Simulation summary

crystal  space group  case  theory  remark  substitution energy [eV]
trirutile MgBi2O6  -  phosphorus at the bismuth position, 1 in 8  GAM  doubtful: it includes the strain energy of another functional's geometry  -2.04
silver bismuth indium sulfide (Ag2BiInS4)  Pmn2_1, no. 31  tin at the indium position, 1 in 4  r2SCAN+rVV10  doubtful: it includes the strain energy of another functional's geometry  1.30
LiCa3SbO6  R-3c, no. 167  tin at the antimony position, 1 in 4  MACE-MPA-0 (machine-learned potential)  -  0.60
orthorhombic magnesium silicon nitride  -  antimony at the magnesium position, 1 in 8  PET-OMat-S (machine-learned potential)  -  5.82